Simulation summary

Crystal  Symmetry  Theory  Result
Sr3Zn4Si2  C2/m  LDA  mean density of states in a window of roughly ±0.2 eV centred on E_F 0.488 states/eV per atom
hexagonal Ti4AlPbC2  P-6m2  rVV10  formation enthalpy -0.60 eV per atom
orthorhombic CI3F  Pnma  PET-MAD-S 1.6+D3(BJ) (machine-learned potential)  min. optical phonon freq. at Γ (imag. as negative) 15.16 cm^-1
trigonal CrV2MoN4  P-3m1  PET-OMAD-S (machine-learned potential)  volume per atom 8.6 Å³ per atom